gaseous Ca(C9H18N)2(tmeda) (C9H18N has SMILES CC1(C)CCCC(C)(C)[N-]1), from the crystal with space group C2/c, 2 formula units per primitive cell | rev-vdW-DF2 | permanent electric dipole moment (μ): 8.02 D | mean Ca-N bond length: 2.473 Å
gaseous In(CH3N(CH3)NH)Cl2 | ωB97X-D3(BJ) | net dipole moment: 3.44 D
gaseous Hf(CH3O)3(HCOO) | ωB97X-D3(BJ) | net dipole moment: 0.76 D
gaseous Ti((CH3)3CNH)(CH3)Cl2 | ωB97X-D3(BJ) | net dipole moment: 3.73 D